crystal & symmetry & system & theory & remark & result \\
\hline
monoclinic HfO2 & P21/c & interstitial N next to interstitial N, charge +4, Ci symmetry, local vibrational mode: the 5th highest of 5, shared by the defect's N and N & r2SCAN & its lab check passed, but had no case like this; may lie within the host's longitudinal optical band & ν_harm 852 cm⁻¹; vibrational frequency in the harmonic approximation with both defect N atoms labeled as ¹⁵N rather than ¹⁴N 829 cm⁻¹ \\
polar orthorhombic (Pca21) HfO2 with Ce on 6.25% of the cation sites & - & (111) film at +1% biaxial strain, one quasi-random Hf30Ce2O64 cell & LDA & not checked against measurements & calculated energy gap (counting any defect levels) 2.11 eV \\
Zr(NMe2)4 adsorbed on bare TiN(100) & - & molecular adsorption, coverage 0.86 nm⁻² & rev-vdW-DF2 & - & shortest Zr-N bond length between adsorbate and surface 2.35 Å \\
amorphous ternary oxide containing indium and zinc in a mole ratio of 1 to 3 & - & O atom (neighbours Zn at 1.95 Å (which has 4 O), Zn at 1.97 Å (4 O), In at 2.17 Å (6 O), In at 2.19 Å (5 O); 2.5 Å from the defect) at interstitial H (charge -1; as H on metal; nearest metals Zn at 1.8 Å, Zn at 1.9 Å, In at 2.1 Å, Zn at 2.9 Å and Zn at 3.0 Å) & r²SCAN ΔSCF & not checked against measurements; a learned potential made the glass; usually not the lowest form at this charge; without the cell's charged background, about 0.2 eV higher per unit of positive charge & O 1s core-level binding energy shift relative to the O average in the defect-free film -0.37 eV \\
scission of surface-bound HI into adsorbed H and I on the Si-terminated (011) plane of PtSi (Miller indices referred to axes with b < a < c) & - & - & harmonic transition-state theory on RPBE//rev-vdW-DF2 & the saddle is mainly another motion than the bond's breaking & log10 of the reverse rate coefficient in s⁻¹ per surface site at 300 °C, for unit coverages of the reacting species -4.8; common logarithm of the reaction probability per molecule striking the surface from the gas at 300 °C -4.4 \\
α-cristobalite SiO2(101) with 4.9 Q³ silanols/nm² & - & intact adsorbed AlMe, at a coverage of 0.61/nm² & r²SCAN on r²SCAN+rVV10 geometries & - & ΔVL on adsorption with respect to the adsorbate-free substrate 0.17 eV \\
MoO2(NH3)Cl2* → MoO2Cl2* + NH3* on the Mo/N-terminated β-Mo2N(001) surface & - & - & rev-vdW-DF2 & this method missed its lab check & activation energy from the adsorbed reactant 0.90 eV \\
amorphous Ga2O3 (a-Ga2O3) & - & Ga atom (bonded to 5 O; to 4 O without the defect; 3.18 Å from the defect) at an O vacancy holding one H (charge -1; as H on metal; the missing O was bonded to 4 Ga; nearest metals Ga at 1.9 Å, Ga at 2.1 Å, Ga at 2.2 Å, Ga at 2.3 Å and Ga at 3.2 Å) & r2SCAN & not checked against measurements; a learned potential made the glass; metals trap two of the electrons, and in HSE06 such forms are almost never as stable as charge +1; without the cell's charged background, about 0.2 eV higher per unit of positive charge; with the core hole its sign may differ & initial-state Ga 1s binding energy relative to the average for gallium in the defect-free film -0.14 eV; initial-state Ga 1s core-level shift (CLS) from the same atom's binding energy in the pristine structure -0.21 eV \\
InGaZnO4 & P2/m & Ge interstitial defect (Ge(i)), cation-ordered structure, lowest-energy configuration along the migration path & HSE06 & a rival form or path lies close; not checked against measurements & ΔV_rel (q = +2, E_F = E_V) 29.6 Å3; V_rel (q = +2, E_F = CBM) 37.0 Å3 \\
Σ41 (443)[1-10] symmetric tilt grain boundary in bcc Mo & - & - & PBEsol & not checked against measurements & W_sep 4.71 J m⁻² \\
reaction Ru(CO)2(g) + e⁻ → Ru(CO)⁻(g) + CO(g) & - & - & CCSD(T)//ωB97X-D3(BJ) & not checked against measurements; spin-contaminated & thermochemical threshold at 0 K 0.57 eV \\
Ru(0001), with a full layer of H in fcc hollows & - & bis(ethylcyclopentadienyl)ruthenium adsorbed, 1.01 nm² cell & r²SCAN+rVV10 & - & Δμ_z of the cell on adsorption, with z along the outward normal and positive meaning positive end outward 0.31 e Å; change in work function upon adsorption -0.56 eV; zero-point energy (ZPE) contribution to the adsorption energy -0.02 eV; entropy change on adsorption (harmonic approximation, 250 °C, 1 bar) -172 J/(mol K) \\
amorphous oxide with a metal composition of In:Ga:Zn = 3:2:1 & - & In atom (bonded to 6 O; 3.96 Å from the defect) at interstitial H (charge -1; as H on metal; nearest metals In at 1.9 Å, In at 2.0 Å, Ga at 2.8 Å, Ga at 3.0 Å and In at 3.5 Å) & r2SCAN & not checked against measurements; a learned potential made the glass; the structure isn't a minimum in HSE06; usually not the lowest form at this charge; without the cell's charged background, about 0.2 eV higher per unit of positive charge; with the core hole its sign may differ & initial-state In 1s binding energy relative to the average for indium in the defect-free film 0.00 eV; initial-state In 1s core-level shift (CLS) from the same atom's binding energy in the pristine structure 0.04 eV \\
clean (0001)-oriented α-Al2O3 slab & - & reaction Al* + TaF5(g) → [1 Ta in Al's place, with 2 F adsorbed]* + AlF3(g) at a top Al atom (originally bonded to 3 O), simulation cell with a 1.37 nm² cross-section parallel to the surface & rev-vdW-DF2//r²SCAN+rVV10 & not checked against measurements & reaction energy ΔE of the surface conversion -1.67 eV \\
gaseous Pt(allyl)2 & - & name: bis(allyl)platinum & r²SCAN-D4//ωB97X-D3(BJ) & not checked against measurements & first vertical ionization energy 7.68 eV; IE_ad 7.33 eV \\
conversion of HF and SiH(GeH3)(SiH3)2 to SiHF(SiH3)2 and GeH4 in an aqueous medium & - & 1 M undissociated species in pure water, implicit solvent only & ωB97M-V/C-PCM//B3LYP-D4 & checked against only a few measurements & change in Gibbs energy on reaction at 25 °C -78.8 kJ/mol \\
TiAl thermal ALD (TiF4 → AlH(CH3)2) on Al-terminated gamma-TiAl(110) & - & doses: 10 Pa for 2 s then 100 Pa for 10 s, with 5 s purges & a mean-field microkinetic model on optB88-vdW//rev-vdW-DF2 (worse than guessing on published processes) & this model missed its lab check; some by-products' volatility is assumed; saturation is unsure, as dense layers rebuild the surface; the cycles deposit an excess of the co-reactant's metal, with solid C favoured; the co-reactant alone keeps depositing its own metal & net growth per cycle (GPC) of Al at 400 °C 96 atoms/nm²; net growth per cycle (GPC) of Ti at 400 °C 0.00 atoms/nm² \\
gaseous AlMe2(iPr-amd) & - & iPr-amd: N,N'-diisopropylacetamidinato & PBE0-D3(BJ) & - & central-atom-to-ligand Al-C distance 1.964 Å; central-atom-to-ligand Al-N distance 1.940 Å; q_IAO of the central Al 1.12 e; net Bader charge on the Al center 2.39 e \\
TaN & P-62m & interstitial H diffusion & r²SCAN+rVV10 on rescaled r²SCAN geometries & not checked against measurements & diffusion barrier along [001] without ZPE correction 2.42 eV; energy barrier for [001] diffusion with zero-point vibrational energy from r2SCAN 2.39 eV \\
non-crystalline ZrSiO4 & - & reaction Zr-O + H2O → Zr-OH + H-O of one molecule with one Zr-O bond, transition state at one 2.09 Å bond chosen for its low TS energy, attacked Zr coordinated by 5 O, leaving O by 3 Zr at 98° and 149° to that bond & r²SCAN+rVV10 & a learned potential made the glass; other bonds change too; the attacked bond doesn't fully break & wavenumber of the imaginary mode with the remaining glass immobilised 796 cm⁻¹; Zr···O separation of the attacked centre and the leaving atom 2.24 Å; internuclear distance r between the attacked zirconium and the oxygen of the attacking molecule 2.48 Å; separation between the incoming molecule's O and the transferred H 1.19 Å; distance d(O–H) between the leaving and transferred atoms 1.28 Å \\
PdSi & Pnma & randomly placed Pd vacancies, c = 6.2/100 per lattice site, or 12% relative to Pd sites only, static ions, directional average & LDA + Kubo-Greenwood on PBEsol geometries & not checked against measurements; a cell changed shape, which a film might not allow & ρ_0 84.3 μΩ cm; ratio of residual resistivity ρ_0 to defect content 13 μΩ cm per % of sites \\
H-covered GaN(000-1) & - & neutral Si atom on Ga's site, H on three top atoms in four, 1.05 nm² cell & RPBE//r²SCAN+rVV10 & r2SCAN+rVV10 missed its lab check; its electronic state is in doubt; the polar slab has an unscreened field & E_seg(6→2), negative = favourable -0.17 eV \\
gas-phase reaction Fe(Me-amd)3 + H2O → Fe(OH)(Me-amd)2 + HMe-amd & - & Me-amd: N,N'-dimethylacetamidinato & ωB97M-V//PBE0-D3(BJ) & not checked against measurements; the saddle lies below the separated products; a ground state's spin is unsure; the barrier from the reactants' complex may be much higher & H_TS − ΣH(separated reactants) at 298 K, one step 7.8 kJ/mol; ΔG^‡ at 298 K, 1 bar for one step, referenced to isolated reactants 61 kJ/mol; ΔG^‡ at 500 K, 1 bar for one step, referenced to isolated reactants 97 kJ/mol; ΔG^‡ at 700 K, 1 bar for one step, referenced to isolated reactants 133 kJ/mol \\
GaN(0001), with OH on three in four of the top Ga atoms and H2O on the rest & - & surface O atom (bonded to Ga, and to Si of the adsorbate; 0.1 Å above the adsorbate-free surface's top heavy atom) beside the adsorbed product of the step O-H* + SiMe3(NMe2) → O-SiMe3* + HNMe2, coverage 0.95 per nm² & r²SCAN ΔSCF on r²SCAN+rVV10 geometries & its lab check passed, but had no case like this; the slab has an unscreened polarization field; the surface is metastable, as it has a lower form; the slab's own field lowers the top's lines by roughly 0.2 eV against the substrate's; the product may have lower forms & E_B(O 1s) (adsorbate-free surface E_vac = 0, calibrated to one experimental line) 535.31 eV \\
atomic Cl overlayer on the Al-Ir co-terminated (110) face of IrAl & - & 1.02 nm² of surface per periodic cell & RPBE//rev-vdW-DF2 & not checked against measurements; the surface itself rearranges & mean energy of formation per adsorbate from Cl2(g) at 9.8 per nm² -1.19 eV \\
amorphous oxide with a metal composition of In:Ga:Zn = 2:1:2 & - & Zn atom (neighbours O at 1.88, 1.92, 2.02 and 2.08 Å; H at 1.74 Å; nearest metal Zn at 2.71 Å; 1.74 Å from the defect) at interstitial H (charge 0; as H on metal; nearest metals Zn at 1.7 Å, Zn at 2.0 Å, In at 3.1 Å, Ga at 3.1 Å and Zn at 3.3 Å) & r2SCAN & a learned potential made the glass; the structure isn't a minimum in HSE06; the isotropic part lacks core polarization; this form is never the stable one in HSE06 & Fermi contact term a_iso for ⁶⁷Zn -53.1 MHz; ⁶⁷Zn hyperfine principal value (smallest in magnitude) -41.1 MHz; principal value of A(⁶⁷Zn) with the second-largest magnitude -44.7 MHz; principal ⁶⁷Zn hyperfine coupling constant of largest magnitude -73.4 MHz \\
freestanding Hf0.5Zr0.5O2 membrane with (101) faces and 12 cation layers, derived from the polar oIII polymorph (Pca2_1) & - & polarization along the c axis, alternating Hf/Zr layers, bare surfaces & r²SCAN+rVV10 & not checked against measurements; includes the effect of the field from its faces' net charge; it may have no barrier to the lower form; only metastable & slab energy in excess of the bulk crystal divided by the total area of both surfaces 2.326 J m⁻²; ΔE_tot w.r.t. the bulk P21/c phase 484.0 meV per cation; relative energy (vs. this slab's lowest-energy structure found) 61 meV per cation \\
reactant complex for Al(CH3)3 + Si(NH2)(OSiH3)3 → Al(NHSi(OSiH3)3)(CH3)2 + CH4 in the gas phase & - & singlet; second reactant: a molecular model of an amino group on oxide; surface modeled: silicon oxynitride & ωB97X-D3(BJ) & - & H–C distance (bond formed in the reaction) 2.94 Å; hydrogen-carbon bond order from Mayer analysis for the bond that the reaction forms 0.00 \\
rutile TiO2 & - & W dopant on a Ti site (WTi), charge +1, spin 1/2, about D2h symmetry, nucleus: Ti with 6 O at 1.94 to 2.00 Å, 3.6 Å from the atom with the most spin, mean of 4 alike & HSE06 & hardly checked against measurements for such a metal & principal titanium-47 hyperfine parameter closest to zero -3.43 MHz; principal value of A(⁴⁷Ti) with the second-largest magnitude -3.54 MHz; principal value of A(⁴⁷Ti) with the largest magnitude -5.19 MHz; core-polarization contribution to the ⁴⁷Ti isotropic hyperfine coupling 1.16 MHz \\
the aqueous cleavage of the Mo-O bond of MoO2(OH)-OMoO2OH (a cluster model of MoO3) by HF2⁻ with NH4⁺ & - & 3 further explicit waters, etchant at 1 mol/L, its parts already together, a path on which the metal first binds the new group & ωB97M-V/C-PCM//B3LYP-D4 & this method missed its lab check; the change with temperature is unreliable; the metal has fewer neighbors than in many solids, so may react far more easily than its film; the metal may hold too few waters; ωB97M-V's barriers on metals are below measured ones; forms with a further bridge, which can be much lower, were left out & log10 of the pseudo-first-order Eyring rate constant per bond in s⁻¹ at 80 °C and 1 mol/L preassociated etchant 10.0 \\
gaseous Mo(SiMe3)F5⁺ & - & doublet, rearranged, cation of: pentafluoro(trimethylsilyl)molybdenum & ωB97X-D3(BJ) & - & distance between Mo and Si 3.628 Å; shortest Mo–F distance 1.776 Å \\
polar o-Hf0.5Zr0.5O2 co-doped on the cation sublattice with La (6.25%) and Ta (6.25%) & - & mechanically free, single SQS configuration Hf14Zr14La2Ta2O64, uniform polarization flip, spacer layers turn polar and polar layers turn into spacers & r²SCAN+rVV10 & another path to the same state is lower & transition-state volume per cation 36.10 Å3; calculated energy gap (at the transition state) 4.56 eV \\